amorphous InGaZnO<sub>4</sub> with a low mass density of 5.53 g cm⁻³, O atom (bonded to 1 In and 2 Zn; 3.50 Å from the defect) at an O vacancy holding one H (charge +1; as H on metal; the missing O was bonded to 1 Ga and 3 Zn; nearest metals Ga at 1.9 Å, Zn at 2.1 Å, Zn at 2.7 Å, Zn at 3.3 Å and Zn at 3.4 Å)
functional: LAK on r²SCAN geometries
remark: such values missed their lab check; a learned potential made the glass
¹⁷O C_Q: 3.40 MHz

S in place of one Si atom in the top plane of the Si-terminated tetragonal MoSi2(112) surface, S relaxes off the site
functional: r²SCAN+rVV10 on rescaled rev-vdW-DF2 geometries
remark: the same calculation in rev-vdW-DF2 missed its lab check on pure metals
S-for-Si substitutional energy with μ(S) = E(H<sub>2</sub>S, gas) − E(H<sub>2</sub>, gas) and μ(Si) = E(solid Si) per atom: -0.69 eV
energy of segregation from the corresponding site 4.4 Å deep to this site (negative if favorable): -1.76 eV

isolated Na atom dissolved in bond-switching-generated amorphous SiO<sub>2</sub> of standard density, charge state 0, averaged over cells
functional: DD-PBE0 on r²SCAN geometries
remark: not checked against measurements; the glass is a bond-switching model; charge or spin leaves the guest in some cells; an electronic state is unsure
overall barrier to travel 10 Å from the most stable position: 0.38 eV

stack of MoS2, WS2 and WS2 (bottom to top) in AbA BcB CaC stacking, site letters run upward, cations lowercase and anions uppercase, layers constrained to equal in-plane lattice constants
functional: HSE06 on r²SCAN+rVV10 geometries
remark: not checked against measurements
VB edge position at Γ relative to E<sub>vac</sub> on the upper side: -5.672 eV
VBM weight on layer 1 from the bottom: 10 %
VBM weight on layer 2 from the bottom: 58 %
VBM weight on layer 3 from the bottom: 31 %
CB edge position (K point) vs. top vacuum level: -4.297 eV
layer-resolved CBM weight (layer 1, numbered bottom to top): 100 %

SiH<sub>2</sub>Cl<sub>2</sub> adsorbate on a clean CoSi<sub>2</sub>(111) substrate ending in a Si/Co/Si trilayer, coverage 0.91 per nm², reacted: split into SiH2Cl (on Co and Si) and Cl (on Co and Si), 1 Si-Cl bond opened
functional: rev-vdW-DF2
remark: not checked against measurements; other products may be lower
reactive adsorption energy from the gas (negative if exothermic): -1.11 eV

bare Cu(111) surface, reaction Ru(EtCp)2 → C14H17Ru* + H* (by C-H scission; Ru(EtCp)2 = bis(ethylcyclopentadienyl)ruthenium) at a full inhibitor layer of hexanethiol (bound by HexSH → C6H13S* + ½ H2; 6.1 per nm²), 1.48 nm² surface unit cell
functional: r²SCAN+rVV10
remark: not checked against measurements; a surface atom is drawn up, over an unknown barrier; from a constrained structure, not a true saddle
transition-state energy relative to the separated reactants: 5.73 eV
surface reaction barrier starting from the adsorbed state: 6.19 eV
change in transition-state energy on inhibition, inhibited minus uninhibited, most favourable site on each surface: 5.77 eV

a-Al<sub>2</sub>O<sub>3</sub> (7.2 OH/nm²), reaction O-H* + MoCl5 → O-MoCl4* + HCl at a full inhibitor layer of butyltrihydroxysilane (bound by Si(nBu)(OH)3 + OH* → SiC4H11O3* + H2O; 3.6 per nm²), less one molecule per cell,, 1.11 nm² surface unit cell
functional: rev-vdW-DF2//r²SCAN+rVV10
remark: not checked against measurements; a product has no bond to the surface, and might desorb; one patch of a glass that a learned potential made; the reference layer relaxed to a lower form; the slab has a lower form
energy change of reaction from isolated reactants to adsorbed products: -1.36 eV

the gas-phase dissociative ionization e⁻ + ScH3 → ScH2⁺ + H + 2 e⁻
functional: CCSD(T)//ωB97X-D3(BJ)
remark: not checked against measurements; a ground state's spin is unsure
E<sub>th</sub> (thermochemical, 0 K): 9.81 eV

reaction of [Zr(OH)<sub>4</sub>(H<sub>2</sub>O)<sub>2</sub>] with C<sub>10</sub>H<sub>16</sub>N<sub>2</sub>O<sub>8</sub> in water to give [Zr(C<sub>10</sub>H<sub>12</sub>N<sub>2</sub>O<sub>8</sub>)(H<sub>2</sub>O)<sub>2</sub>] and 4 H<sub>2</sub>O, ligand, in any protonation state: ethylenediaminetetraacetate
functional: r²SCAN-D4/SMD//B3LYP-D4 with 12 explicit outer waters
remark: not checked against measurements, and ωB97M-V/SMD's mean absolute error on binding constants is 1.8 log units
log10(K<sub>eq</sub>) at T = 25 °C: 25.1

reaction Ru(PhEt)* → Ru(cyclo[C(CH2CH2)CHCHCHCHCH])* + H* on Ru(10-15), PhEt: ethylbenzene
functional: r²SCAN+rVV10//rev-vdW-DF2
remark: this method puts whole depositions too far uphill
ΔE<sub>rxn</sub> (species adsorbed separately): -0.36 eV

zinc-blende BP [F-43m], Be on B's site, charge -1, no free-carrier scattering, 1e20 defects/cm³
functional: HSE06 (partly with r²SCAN force constants) + T-matrix and Boltzmann transport
remark: the same calculation in r2SCAN missed its lab check on dopants that give free carriers
average phonon-defect scattering rate at 1.5 THz due to force-constant changes only: 0.014 ns⁻¹
average phonon-defect scattering rate at 2 THz due to force-constant changes only: 0.046 ns⁻¹
average phonon-defect scattering rate at 3 THz due to force-constant changes only: 0.24 ns⁻¹
average phonon-defect scattering rate at 4 THz due to force-constant changes only: 0.86 ns⁻¹
average phonon-defect scattering rate at 6 THz due to force-constant changes only: 8.4 ns⁻¹
average phonon-defect scattering rate at 8 THz due to force-constant changes only: 51 ns⁻¹

tungsten [Im-3m], W-site Cr impurity at the edge dislocation (b = 1/2⟨111⟩), 1/2⟨111⟩(110) slip system, dislocation line along ⟨112⟩, one defect every 7.7 Å along the dislocation
functional: RPBE on PBEsol geometries
remark: the same calculation in r2SCAN missed its lab check
defect–dislocation binding energy, positive for attraction: 0.85 eV